When a neutral Va_Ag center (7-fold site) in Sr-Pd-Ag compound Sr7Pd2Ag2 (Imm2) (vs. pure elements, 33 atoms/cell) is calculated with SOGGA (remark: doubtful: it includes the strain energy of another functional's geometry), the formation energy is 0.3 eV.

We ran HSE06 hybrid DFT on a neutral Pt_La center in La-Pt-Zn-Ga compound La2Pt4ZnGa3 (P-4m2) (vs. pure elements, 30 atoms/cell) (remark: doubtful: it includes the strain energy of another functional's geometry) and found that its formation energy is 3.2 eV.

When a neutral Va_Al center (site 3 of 4) in indium gallium aluminum nitride InGa2Al5N8 (Pmm2) (vs. pure elements, 32 atoms/cell) is calculated with TM (remark: doubtful: it includes the strain energy of another functional's geometry), the formation energy is 6.9 eV.

When a neutral Va_Al center (next to 9 Al and 3 Cu) in Cu-Al compound Cu2Al5 (R-3m) (49-atom cell, Al-rich growth conditions) is calculated with HSE06 hybrid DFT (remark: doubtful: it includes the strain energy of another functional's geometry), the formation energy is 0.8 eV.

When a neutral Va_N center in CaMn2NAs (Cmcm) (vs. pure elements, 30 atoms/cell) is calculated with r²SCAN+rVV10 (remark: doubtful: it includes the strain energy of another functional's geometry), the formation energy is 3.2 eV.

We ran r2SCAN meta-GGA on a neutral Va_Ni center in Co-Ni-Cu-Al compound Co2NiCuAl4 (P4/mmm) (vs. pure elements, 32 atoms/cell) and found that its formation energy is 1.5 eV.

We ran mBEEF on a neutral Hf-on-Ta antisite (site 2 of 3) in HfTa5C6 (P-3m1) (48-atom cell, from the pure elements) (remark: doubtful: it includes the strain energy of another functional's geometry) and found that its formation energy is -1.3 eV.

We ran DFT-LDA on a neutral Se_Sb center (site 1 of 2) in Sc5Sb4Se (Immm) (vs. pure elements, 30 atoms/cell) (remark: doubtful: it includes the strain energy of another functional's geometry) and found that its formation energy is -1.0 eV.

We ran HSE06 hybrid DFT on a neutral Zr_Co center in Mg-Zr-Co compound MgZrCo4 (F-43m) (vs. pure elements, 24 atoms/cell) (remark: doubtful: it includes the strain energy of another functional's geometry) and found that its formation energy is 1.5 eV.

We ran HSE06 hybrid DFT on a neutral H interstitial in Zr2TiN (Immm) (36-atom cell, from the pure elements) (remark: doubtful: it includes the strain energy of another functional's geometry) and found that its formation energy is -0.7 eV.

We ran r2SCAN meta-GGA on a neutral P_i center in palladium phosphide sulfide (P213) (vs. pure elements, 24 atoms/cell) and found that its formation energy is 2.6 eV.

When a neutral Va_In center in gold indium antimonide AuInSb (P3m1) (vs. pure elements, 27 atoms/cell) is calculated with r²SCAN+SOC (remark: doubtful: it includes the strain energy of another functional's geometry), the formation energy is 1.1 eV.

We ran r2SCAN meta-GGA on a neutral Al vacancy (next to 4 As) in Ga2Al2PAs3 (Amm2) (32-atom cell, from the pure elements) and found that its formation energy is 4.3 eV.

We ran vdW-DF3-opt1 on a neutral Cu_i center in paraelectric antimony sulfoiodide (vs. pure elements, 24 atoms/cell) (remark: doubtful: it includes the strain energy of another functional's geometry) and found that its formation energy is 1.0 eV.

We ran r2SCAN meta-GGA on a neutral Va_Al center (site 2 of 4) in Ga2Al2N3As (P1) (vs. pure elements, 32 atoms/cell) and found that its formation energy is 5.2 eV.

We ran MACE-MPA-0 (machine-learned potential) on a neutral Fe_i center in yttrium iron palladium silicide YFePdSi2 (I-4m2) (vs. pure elements, 25 atoms/cell) and found that its formation energy is 2.3 eV.

We ran MACE-MPA-0 (machine-learned potential) on a neutral H_i center in Mo2CSi (P-6m2) (vs. pure elements, 36 atoms/cell) (remark: doubtful: it relaxed to a cell whose proportions differ from the given one's by over 8%) and found that its formation energy is 0.1 eV.

When a neutral Va_Y center in yttrium indium selenide YInSe2 (R3m) (vs. pure elements, 28 atoms/cell) is calculated with MS-PBEl (remark: doubtful: it includes the strain energy of another functional's geometry), the formation energy is 4.3 eV.

We ran r²SCAN+D3(BJ)-ATM on a neutral In_Ga center (site 1 of 3) in indium gallium aluminum arsenide In4Ga3AlAs8 (Pm) (vs. pure elements, 32 atoms/cell) and found that its formation energy is 0.2 eV.

We ran HSE06 hybrid DFT on a neutral Va_Ba center in barium ytterbium bismuth oxide Ba2YbBiO6 (R-3) (vs. pure elements, 30 atoms/cell) (remark: doubtful: it includes the strain energy of another functional's geometry) and found that its formation energy is 10.9 eV.

We ran r2SCAN meta-GGA on a neutral Ga interstitial in Ta6Ga5 (P63/mmc) (44-atom cell, Ta-rich) and found that its formation energy is 0.4 eV.

We ran r2SCAN meta-GGA on a neutral Va_O center in titanium aluminum oxide Ti2AlO (P63/mmc) (vs. pure elements, 32 atoms/cell) and found that its formation energy is 5.7 eV.

We ran AM05 on a neutral Ni-on-Cu antisite in Rh3Ni3Cu2Al8 (P4/mmm) (32-atom cell, from the pure elements) (remark: doubtful: it includes the strain energy of another functional's geometry) and found that its formation energy is -0.9 eV.

We ran r2SCAN meta-GGA on a neutral C interstitial in Sc4PdGa3 (Pmm2) (32-atom cell, from the pure elements) and found that its formation energy is -0.2 eV.